When Sn at the coincidence interface of Cu(111) with two sheets of graphene (most stable site, one solute atom per 0.66 nm², matched at 12:13 surface cells, rotated by 16.1°, graphene strained by -1.5% and -1.5%) is calculated with r²SCAN+rVV10 (remark: an idealized interface, with no sites tried inside the graphene), the shortest Sn-Cu distance from the solute is 2.60 Å, the shortest Sn-C distance from the solute is 3.11 Å, the Bader charge of the Sn solute is 0.29 e, the Hirshfeld magnetic moment of the Sn solute is 0.00 μB and the Voronoi volume of the Sn solute is 16.3 Å³.